Simulation summary

CrAl (space group Fd$\bar{3}$m, no. 227) by PBEsol => maximum site-projected spin moment 1.331 Bohr magnetons